Calculated properties

- rutile TiO2 with 1 Zn for Ti and 2 F for O in 16 formula units, lowest arrangement found, stress-free, space group C2/m, the ideal rutile cell's axes a ≤ b, single domain at 0 K and fixed strain: r²SCAN+rVV10 with PBEsol's Born charges and ε∞ (remark: this method missed its lab check; a very soft mode makes the permittivity uncertain along one axis; functionals disagree on whether it's polar; undoped rutile TiO2 comes out much too soft) smallest eigenvalue of the static dielectric tensor 186, middle principal value of the diagonalised static permittivity tensor 406, static dielectric constant εs (largest principal component) 970